DFT results

When orthorhombic VGaPb4O8 (Cmmm, no. 65) (P = 2 GPa) is calculated with GAM (remark: doubtful), the conduction-band effective mass is 1.45 m_0. When orthorhombic NiGeF4 (Pmn21, no. 31) is calculated with PBEsol (remark: doubtful), the conduction-band effective mass is 5.44 m_0. We ran r²SCAN+D3(BJ) on orthorhombic S (C2221, no. 20) (remark: doubtful: it relaxed to a cell whose proportions differ from the given one's by over 8%) and found that its conduction-band effective mass is 0.64 m_0. We ran WC on SrNiH6 (R-3m) and found that its conduction-band effective mass is 0.40 m_0. We ran LDA on monoclinic SnCd5S5Se (Cm, no. 8) (in the Cd5ZnS5Se lattice) and found that its conduction-band effective mass is 0.40 m_0. We ran rev-vdW-DF2 on orthorhombic Sr2Ba2NaB3N6 (Fmmm, no. 69) (in the NaSr2Pb2B3N6 lattice) and found that its conduction-band effective mass is 0.37 m_0. When trigonal Bi2CaO6 (P-31m, no. 162) ((10-10)-plane biaxial strain: +0.5%) is calculated with PBEsol, the conduction-band effective mass is 0.33 m_0. We ran r²SCAN on Mg2CdZn4O7 (R3m) and found that its conduction-band effective mass is 0.24 m_0. We ran r²SCAN on tetragonal Na2O8IBr (I-4m2, no. 119) and found that its conduction-band effective mass is 0.69 m_0. When orthorhombic Al5P2AsSb2 (Imm2, no. 44) (P = 1.5 GPa) is calculated with TASK, the conduction-band effective mass is 0.51 m_0. We ran rMS-RPBEl on rhombohedral Zn2Hg3S5 (R3m, no. 160) (remark: doubtful: the gap is so narrow that the bands may be inverted) and found that its conduction-band effective mass is 0.05 m_0. We ran r²SCAN on tetragonal CrLiKO4 (I-4, no. 82) ((001)-plane biaxial strain: +1%) and found that its conduction-band effective mass is 4.58 m_0. When rhombohedral InLa3Te6 (R3m, no. 160) is calculated with r²SCAN+D3(BJ), the conduction-band effective mass is 0.49 m_0. When an isolated sheet of MoWS3Te (in-plane strain: +0.8%, biaxial) is calculated with r²SCAN, the conduction-band effective mass is 0.42 m_0. When trigonal AlSiO3 (P-31m, no. 162) (uniaxially strained by +2% along [1-100], zero transverse strain) is calculated with SCAN (remark: doubtful), the conduction-band effective mass is 1.17 m_0. We ran HSE06 on rhombohedral LiK2Rb3As2 (R-3m, no. 166) and found that its conduction-band effective mass is 0.16 m_0. We ran PBEsol on rhombohedral Pb3CdSe2Te2 (R3m, no. 160) (in the MgPb3Se2Te2 lattice) (remark: doubtful) and found that its conduction-band effective mass is 0.19 m_0. When monoclinic Al2Au2S3Te (C2, no. 5) is calculated with HSE06 (remark: doubtful: two programs disagree under PBEsol), the conduction-band effective mass is 0.26 m_0. We ran PBEsol+D3 on PF3 (Ama2) (-0.75% biaxial strain in the (100) plane) and found that its conduction-band effective mass is 1.71 m_0. When triclinic C20H20S2 (P-1, no. 2) (P = 1 GPa) is calculated with r²SCAN+D3(BJ), the conduction-band effective mass is 2.27 m_0. We ran PBEsol on orthorhombic Ag3BrI2 (Imm2, no. 44) and found that its conduction-band effective mass is 0.16 m_0. When tetragonal TiZr3Ba4O12 (P4/mmm, no. 123) is calculated with r²SCAN+rVV10, the conduction-band effective mass is 0.78 m_0. We ran rev-vdW-DF2 on ScOCl (Pmmn) (remark: doubtful) and found that its conduction-band effective mass is 1.79 m_0. We ran WC on TlVF8 (Amm2) (+2% uniaxial strain along [001], other dimensions held) and found that its conduction-band effective mass is 0.49 m_0. When delafossite InCuO2 is calculated with optB86b-vdW, the conduction-band effective mass is 0.49 m_0. When triclinic C7H5Br2NO2 (P-1, no. 2) (P = 2 GPa) is calculated with rVV10 (remark: doubtful), the conduction-band effective mass is 5.06 m_0. We ran SCAN on Ca2B2SiO7 (P-421m) and found that its conduction-band effective mass is 0.56 m_0. We ran rVV10 on triclinic C4H6N4O3Se2 (P-1, no. 2) and found that its conduction-band effective mass is 2.52 m_0. When monoclinic Mg2SiO4 (C2/m, no. 12) is calculated with TPSS, the conduction-band effective mass is 0.35 m_0. When rhombohedral LuSF (R-3m, no. 166) (strained +3.38% in shear between [0001] and [11-20]) is calculated with PBEsol (remark: doubtful), the conduction-band effective mass is 0.51 m_0. When NiAs-type MgTe (P63/mmc, no. 194) (uniaxially strained by +1% along [1-100], zero transverse strain) is calculated with HSE06, the conduction-band effective mass is 0.27 m_0. We ran r²SCAN on trigonal Mg2SrTe3 (P-3m1, no. 164) and found that its conduction-band effective mass is 0.29 m_0.